Crystal, Space group, System, Theory, Remark, Result
OsSbTe, P21/c, -, r²SCAN+SOC, doubtful: it includes the strain energy of another functional's geometry, formation energy from the elements -0.1 eV/atom
CdAl4Sb3AsSe, Pm, -, HSE06, -, optical absorption threshold at 10 per micron 2.745 eV; optical reflectivity at a wavelength of 589 nm 31.50 %; n(589 nm) 3.553; extinction coefficient k at 589 nm 0.123; n(193 nm) 1.271; extinction coefficient k at 193 nm 2.596
Hf8Al, I4/mmm, "(101) surface, 7.8 Å film", LDA, -, density of states within about 0.2 eV of the Fermi energy 1.137 states/eV per atom
Nb5Ir4Pd, P4/mmm, "(110) surface, 8.0 Å thick", PBEsol, -, surface energy per unit area 2.9 J m-2
SrCaCu2P2, P-3m1, -, PET-MAD-S 1.6 (machine-learned potential), -, bulk elastic modulus 70 GPa
In3NSb2, I-4m2, "(100) surface, 6.3 Å thick", r2SCAN, doubtful: the gap is so narrow that the bands may be crossed or inverted, calculated energy gap 0.1 eV
CuVO3, Cm, "(010) surface, 7.8 Å film", PBEsol, -, ionization potential 5.0 eV
Rb2TiF5, Immm, -, HSE06, -, largest on-site spin moment 0.906 μB
ZnAs2, P43212, "(001) surface, 9.7 Å thick", HISS, -, ionization potential 5.3 eV
La3MnAlS7, P63, "Ga-for-Mn substitution (Ga_Mn), 1 of 4 replaced", PBEsol+DMFT, not the ground state, largest persistent d-electron local moment in the paramagnet 4.684 μB; instantaneous d-shell moment (maximum over sites) 4.719 μB
ilmenite-type ZnSiO3, R-3, "In-for-Si substitution (In_Si), 1 of 8 replaced", r2SCAN, -, total spin moment ms of the cell 1 μB; largest on-site spin moment 0.101 μB
Ce2Ru2Al, Cmce, "(110) surface, 10.1 Å thick", PBEsol, "doubtful: the cells may differ in a second way, such as a distortion that only some of them made, so their differences needn't come from the stated change", density of states within about 0.2 eV of the Fermi energy 1.522 states/eV per atom
MoWRh6Al4, I4/mmm, -, r2SCAN, -, D_calc 10.21 g/cm³; average nearest-neighbor distance ⟨dNN⟩ 2.586 Å; a 4.054 Å; lattice parameter c 19.90 Å; mean W–neighbor distance (12 nearest neighbors) 2.792 Å; mean Mo–neighbor distance (12 nearest neighbors) 2.792 Å
UCuGa, P63/mmc, -, LDA, -, total magnetic moment per atom 0.8 Bohr magnetons per atom
Bi2SO6, C2/c, "(001) surface, 3.9 Å thick", HSE06, -, calculated energy gap 5.1 eV
ZnPS3, -, "Cd-for-Zn substitution (Cd_Zn) in a sheet, 1 of 6 replaced", HSEsol, -, calculated widest DOS gap near the Fermi level EF 3.732 eV; calculated electronic gap between occupied and empty levels 3.732 eV
Fe7Si, I4/mmm, "(100) surface, 3.9 Å thick", HSE06, -, calculated energy gap 0.0 eV
FeSeF, P3m1, -, rev-vdW-DF2, -, total magnetic moment per atom 0.9 Bohr magnetons per atom
La2CoIr3, R-3m, -, r2SCAN, "doubtful: the cells may be in different spin or electronic states, so their differences needn't come from the stated change", enthalpy of mixing ΔH_mix from the Fd-3m end members LaIr2 and LaCo2 -7.892 meV per atom
NiPt, C2/m, -, SevenNet-l3i5 (machine-learned potential), -, V/N 13 Å³/atom
KNO2, P21/c, "(001) surface, 6.7 Å thick", LDA, -, ionization potential 5.2 eV
LaRhSn5, P4/mmm, "Sb-for-Sn substitution (Sb_Sn) (11-fold site), 1 of 20 replaced", r2SCAN, "doubtful: the cells may differ in a second way, such as a distortion that only some of them made, so their differences needn't come from the stated change", density of states within about 0.4 eV of the Fermi energy 0.411 states/eV per atom
CsReF8, P4/nmm, "Rb-for-Cs substitution (Rb_Cs), 1 of 4 replaced", r2SCAN, -, energy of substitution 0.2 eV
BaZnSn2, Cmcm, "(001) surface, 9.5 Å film", r2SCAN, -, density of states within about 0.2 eV of the Fermi energy 0.434 states/eV per atom
ScGaAl, -, "thin (001)-oriented layer, roughly 8 angstroms thick, using the ordered phase's crystallographic axes, outermost gallium atoms replaced by germanium", LDA, doubtful, density of states within about 0.2 eV of the Fermi energy 0.681 states/eV per atom
Cs2LiCoC6N6, Fm-3m, "neutral interstitial C (C_i), supercell size: 32 atoms, reference: pure elements", revTPSS, doubtful: it includes the strain energy of another functional's geometry, formation energy 7.1 eV
InGa3P2As2, P-4m2, "neutral H interstitial, 32-atom cell, from the pure elements", PET-OMAD-S (machine-learned potential), -, formation energy 0.8 eV
Ta4CrMn, Amm2, -, mBEEF, doubtful: it includes the strain energy of another functional's geometry, formation energy from the elements 0.1 eV/atom
Ca6PdBi2, -, "thin (10-10)-oriented layer, around 7 Å in thickness, indices relative to the ordered structure's axes", r2SCAN, -, workfunction 2.9 eV
Cs2PbCl2At2, I4/mmm, "neutral vacancy on the Cl sublattice (V_Cl), calculated in a cell of 35 atoms", r2SCAN, -, "avg. 1NN radial relaxation around the defect (+ outward, − inward) -0.537 Å; largest displacement of a host atom 0.537 Å"
YMnAu4, -, "thin (110)-oriented layer, approx. thickness 8 Å, Ag instead of the outermost Au", AM05, -, total magnetic moment per atom 0.7 Bohr magnetons per atom
Co7B3, P63mc, "Fe-for-Co substitution (Fe_Co) (site 1 of 3), 1 of 28 replaced", HSE06, "doubtful: the cells may be in different spin or electronic states, so their differences needn't come from the stated change", density of states within about 0.4 eV of the Fermi energy 0.190 states/eV per atom; DOS spin polarization near EF -8.05 %; total spin moment ms of the cell 43.74 μB; largest on-site spin moment 2.789 μB